A 2D sheet of AlInS3 (space group Cm) (2 layers) was studied in r2SCAN+D3(BJ) (remark: doubtful), where its electron affinity equals 5.36 eV.
HZO(010) (space group P21/m) (7.1 Å film) was studied in GGA-PBE, where its electron affinity equals 2.26 eV.
A sheet of Al2SeS (space group R3m) (2 layers) was studied in DFT-LDA (remark: doubtful), where its electron affinity equals 4.34 eV.
indium(III) phosphide(110) (22.8 Å film) was studied in r2SCAN meta-GGA, where its electron affinity equals 4.13 eV. In experiments on it, the electron affinity is 4.38 eV (single crystal, (110) face, photoelectric threshold minus gap).
Within DFT-LDA, a 2D sheet of Ga2SeTe (space group R3m) (4 layers) (remark: doubtful) is found to have an electron affinity of 4.26 eV.
hexagonal sodium phosphide(0001) (space group P63/mmc) (4.4 Å film) was studied in PBE+D3(BJ), where its electron affinity equals 2.15 eV.
9R-zinc(II) sulfide(11-20) (space group R3m) (7.7 Å film) was studied in DFT-LDA, where its electron affinity equals 3.49 eV. When ZnS (cubic, F-43m) is measured, the electron affinity is 3.9 eV (298 K).
Within MS2, cubic silicon diphosphide(001) (5.7 Å film) is found to have an electron affinity of 4.65 eV.
Within GGA-PBE, B1 lead sulphide(001) (6.0 Å film) is found to have an electron affinity of 2.72 eV. When PbS (Fm-3m) is measured, the electron affinity is 4.6 eV (300 K).
Within PBEsol+D3, rutile-type silicon dioxide(001) (6.7 Å film) is found to have an electron affinity of 4.40 eV. In the lab, SiO2 (phase not stated) shows an electron affinity of 0.9 eV.
Within DFT-LDA, chalcopyrite copper gallium selenide(110) (5.9 Å film) is found to have an electron affinity of 4.89 eV. As measured, CuGaSe2 (I-42d) has an electron affinity of 4 eV.
Within r2SCAN meta-GGA, ilmenite potassium metaantimonate(10-11) (13.6 Å film) is found to have an electron affinity of 1.81 eV.